With HSE06, we obtain for SnTa2O6 (#13) a calculated minimum vertical gap between the valence and conduction bands of 3.23 eV and a calculated SOC-corrected band gap of 3.08 eV.